ordered Zn0.5Cd0.5SiO3 in Cm, #8 / mBJ (remark: doubtful) / direction-averaged hole mass m_h (harmonic mean) 1.313 m₀
TiGeSi(001) surface in C2/c, #15, 6.5 Å film / PW91 / electronic density of states near the Fermi level (within about 0.2 eV) 0.990 states/eV per atom
Au2Ag5PdIn2 in Pm, #6 / PBE / theoretical energy band gap 0.00 eV
ordered Ga0.6Al0.4As0.4P0.6 in Cm, #8 / LDA / V/N 20.8 Å³/atom